Simulation summary

According to r2SCAN meta-GGA, the 14 non-hydroxyl O atoms (those within 4 Å of the defect) at interstitial H (charge +1; as a hydroxyl; nearest metals In at 2.3 Å, Zn at 2.4 Å, Zn at 2.4 Å, Ga at 2.7 Å and In at 2.8 Å) in a-InGaZnO4 (cooling rate 3 K/ps) (remark: not checked against measurements; a learned potential made the glass; includes a lasting rearrangement of the glass; without the cell's charged background, about 0.2 eV higher per unit of positive charge) has a mean O 1s ΔBE (initial state, same atoms, defective minus defect-free) of 0.00 eV.